Crystal; Space group; Method; Result
Pb2Mg2Ba; P4/nmm; DFT (r2SCAN); "nearest neighbours (Mg–Pb) 2.84 Å; nearest neighbours (Ba–Mg) 3.80 Å"
KTlAu2Te2; P-3m1; r²SCAN+rVV10; "nearest neighbours (Au–Te) 2.71 Å; nearest neighbours (Tl–Au) 3.50 Å; nearest neighbours (K–Te) 3.58 Å"
Na2GeO2(OH)2·5H2O; P21; r²SCAN+rVV10; "nearest neighbours (O–H) 0.97 Å; nearest neighbours (Ge–O) 1.73 Å; nearest neighbours (Na–O) 2.26 Å"
LaMgCoAl2; P4/mmm; DFT (r2SCAN); "nearest neighbours (Co–Al) 2.29 Å; nearest neighbours (Mg–Co) 2.38 Å; nearest neighbours (La–Mg) 3.24 Å"
Al3TlK2F12; R-3m; DFT (r2SCAN); "nearest neighbours (Al–F) 1.75 Å; nearest neighbours (K–F) 2.62 Å; nearest neighbours (Tl–F) 2.70 Å"
VTlCs2Br6; Fm-3m; r²SCAN+U+rVV10; "nearest neighbours (V–Br) 2.55 Å; nearest neighbours (Tl–Br) 3.09 Å; nearest neighbours (Cs–Br) 3.99 Å"
Mg4AgZn2; R-3m; DFT (r2SCAN); "nearest neighbours (Mg–Zn) 2.76 Å; nearest neighbours (Mg–Ag) 2.84 Å"
YCa3Te4; Cmmm; r²SCAN+rVV10; "nearest neighbours (Y–Te) 3.11 Å; nearest neighbours (Ca–Te) 3.14 Å"